DFT-r2SCAN gives FeRu4ZnGa2 (space group P4/mmm) a Fe 3d projected DOS at the Fermi level (states/eV per Fe atom) of 0.30, a Ru 4d projected DOS at the Fermi level (states/eV per Ru atom) of 1.52, a Zn 3d projected DOS at the Fermi level (states/eV per Zn atom) of 0.068, a Ga 4s projected DOS at the Fermi level (states/eV per Ga atom) of 0.035 and a Ga 4p projected DOS at the Fermi level (states/eV per Ga atom) of 0.13.